Calculated properties

Crystal & System & Theory & Remark & Result \\
\hline
(001)-oriented Si with an otherwise Cl-saturated 2×1 surface reconstruction & reaction Ge2H6(g) → Ge2H5* + H* (dissociative adsorption) at the two atoms of one dimer (bare Si and bare Si), lateral cell size 2.36 nm² & HSE06-D3(BJ)//r2SCAN+rVV10 & r2SCAN+rVV10 missed its lab check on barriers & forward barrier from the adsorbed state 0.29 eV; transition-state energy relative to the separated reactants -0.67 eV; energy barrier in the reverse direction 2.23 eV \\
low-cristobalite SiO$_2$(101) with 4.9 single silanol groups per square nanometre & reaction O-Mo(NtBu)2(NMe2)* → O-MoH(NtBu)2* + MeN=CH2 (β-hydride elimination; following O-H* + Mo(NtBu)2(NMe2)2 → O-Mo(NtBu)2(NMe2)* + HNMe2; the grafted Mo is bonded to one O of the surface), lateral cell area of 1.63 nm² & ωB97M-V//r2SCAN+rVV10 & not checked against measurements & forward reaction barrier, E$_a$,fwd 2.15 eV; activation energy of the reverse reaction starting from the adsorbed products 0.61 eV; overall barrier height, largest energy difference between any state and a later, higher one, counting desorption 2.15 eV \\